Calculated properties

1. MoSi2-type Al₂Os, under biaxial strain of +1% in the (110) plane: PBEsol strain along the (110) plane normal -0.488 %